[r2SCAN+SOC] In3AuBi4 [I-42m]: calculated bandgap energy = 0.00 eV
[PBEsol] MgZrNi2 [Fm-3m], +1.5% shear, axes [001] and [110]: DOS within ~0.2 eV of EF = 0.708 states/eV per atom, Fermi velocity averaged over the Fermi surface = 4.560 10⁵ m/s, E_strain = 0.758 meV atom⁻¹, σ_shear = 1.054 GPa
[rev-vdW-DF2] Ta4W [R-3m] (remark: without LO-TO splitting): top zone-centre optical mode = 172 cm^-1
[PET-MAD-S 1.6 (machine-learned potential)] Zr2Pt2GaSb [I-42d], pressure: 1 GPa (remark: without LO-TO splitting): top zone-centre optical mode = 226 cm^-1
[PBEsol] Ba4Cd2BiAs3 [Cm]: enthalpy of formation = -0.92 eV/atom
[r2SCAN+rVV10] CaCo3ZnAl [P2/m]: enthalpy of formation = -0.12 eV/atom
[MACE-MPA-0 (machine-learned potential)] HfTi3Zn2 [P-3m1]: wavenumber of the lowest-lying optical phonon at the Brillouin zone centre (negative if imaginary) = 81.98 cm^-1
[PBEsol+DMFT] BaCaMo4O8 [Amm2]: long-time d-shell moment in the paramagnet (maximum over sites) = 0.706 Bohr magnetons, largest instantaneous d-shell moment m_inst = 1.724 Bohr magnetons, quasiparticle mass enhancement = 2.644
[HSE06] rock-salt magnesium selenide, +5.4% shear, axes [110] and [001]: calculated bandgap energy = 2.35 eV [experimental value: unstrained MgSe (zinc blende, F-43m): band gap 4.05 eV (300 K)]
[PBEsol] ZnHfN2 [R-3m]: bulk elastic modulus = 210 GPa
[r2SCAN] Mg3RhGa2 [Immm], under uniaxial strain of +2% in the [100] direction: DOS within ~0.2 eV of EF = 0.425 states/eV per atom
[r2SCAN+SOC] TiZrIn [I4mm], with the lattice vectors of ScZrIn: DOS within ~0.2 eV of EF = 0.714 states/eV per atom, Fermi velocity averaged over the Fermi surface = 3.399 10⁵ m/s
[MS2] HfPdGe [F-43m]: reciprocal of the direction-averaged inverse hole effective mass = 0.453 m_e
[SCAN0] Rb2NaIrCl6 [I4/m]: calculated minimum direct band gap = 4.308 eV
[LDA] Cd3SSeTe [Cm] (remark: without LO-TO splitting): top zone-centre optical mode = 275 cm^-1
[MACE-MPA-0 (machine-learned potential)] VW2 [I4/mmm], +1.5% shear, axes [001] and [110]: E_strain = 0.898 meV atom⁻¹, σ_shear = 1.260 GPa
[LDA] rhombohedral antimony telluride [R-3m], +2.4% shear, axes [11-20] and [0001]: E_strain = 2.361 meV atom⁻¹, σ_shear = 0.985 GPa
[PBEsol] Sr2Ir2AlSi [P4mm]: stiffness matrix element C33 = 40.55 GPa, stiffness matrix element C44 = 30.99 GPa, Poisson's ratio νH in the Hill approximation = 0.187, longitudinal wave velocity of the polycrystalline aggregate = 3.732 km s⁻¹, polycrystalline shear wave velocity = 2.317 km s⁻¹, Debye characteristic temperature from elastic data = 267.8 K
[PBE0] LaY3Pd4O10 [Pm], (001) biaxial strain, ε = +1.2%: calculated minimum direct band gap = 3.677 eV
[r2SCAN] Cu2Pb3GeAs6 [P1]: mean Pb–neighbor distance (4 nearest neighbors) = 2.745 Å
[PBEsol] Li2TlGaS4 [I-4], with the lattice vectors of Li2TlGaSe4: static dielectric constant ε0 = 11.1
[r2SCAN] wurtzite silicon carbide, (11-20) biaxial strain, ε = +1.6%: static dielectric constant ε0 = 10.2 [experimental value: unstrained SiC (4H, P63mc): static permittivity 9.76]
[vdW-DF3-opt2] BaGaN [P4/nmm]: enthalpy of formation = -0.63 eV/atom
[r2SCAN+rVV10] InAuSn [F-43m]: DOS within ~0.2 eV of EF = 0.311 states/eV per atom, Fermi velocity averaged over the Fermi surface = 11.32 10⁵ m/s